Computed values

* KMg2Cd2As3 [No. 166]: PBEsol+D3(BJ) cell volume per atom 24 Å^3/atom
* PdAgNiSn2 [No. 156]: HISS computed band gap Eg 0.0 eV
* BaSrCoNiO6 [No. 216]: PET-OMat-S (machine-learned potential) longitudinal sound velocity vl (polycrystalline) 5.728 km/s, transverse sound velocity vt of the polycrystalline aggregate 2.966 km/s, Debye temperature derived from elastic moduli 428.4 K
* YNbSe4 [No. 15], -1% isotropic strain within the (010) plane: hybrid DFT (HSE06) computed Eg^dir 0.625 eV, energy difference ΔE with respect to the unstrained lattice 2.026 meV per atom, mean in-plane stress σ∥ (positive = tensile) -1.328 GPa
* Mo2Co3Ag [No. 187], in the Mo2Co3Ni lattice: EAM (force field) (remark: without LO-TO splitting) maximum zone-center phonon frequency (no LO-TO splitting) 300 cm⁻¹
* BaAu2SnS4 [No. 23]: rSCAN (remark: doubtful: it includes the strain energy of another functional's geometry) E_f -0.9 eV atom⁻¹
* KAlO2 [No. 164]: DFT-PBEsol E_f -2.4 eV atom⁻¹ [lab value: KAlO2 (Pbca): formation enthalpy = -1141 kJ/mol, or -2.956 eV/atom (298 K)]
* MgMnCu4Si2S8 [No. 6]: hybrid DFT (HSE06) E_f -0.8 eV atom⁻¹